DFT results

1. monoclinic Cl3 I1 Pt1 [C2/m, monoclinic], biaxial ε∥ = -2.4%, (001) plane: LC-ωPBE+SOC calculated energy gap 5.85 eV
2. orthorhombic Au1 Cu4 Sn3 [Pmm2, orthorhombic]: HISS+SOC calculated energy gap 0.00 eV